TASK predicts that the (10-10) surface of CaSn2Te3 in P-3m1 (15.4 Å film) has a computed minimum direct band gap of 1.331 eV.
mTASK predicts that Ni-site Re (ReNi) (site 1 of 2) in Ni4O8Sr in R-3m (1 in every 8 substituted) has a DOS within ~0.4 eV of EF of 0.204 states/eV per atom, a spin polarization near the Fermi level of 36.02 %, a net spin magnetization integrated over the cell of 6.985 μ_B and a largest atomic spin magnetic moment of 1.761 μ_B.
r2SCAN+D3(BJ)-ATM predicts that a neutral vacancy on the Zn sublattice (VZn) (site 2 of 3) in Cd2MgTe6Zn3 in Pmm2 (24-site supercell, all Δμ = 0 relative to the elemental phases) has an E_f of 2.79 eV.
HSEsol predicts that CrF4Na2 in P2_1/c has a computed E_gap of 3.48 eV.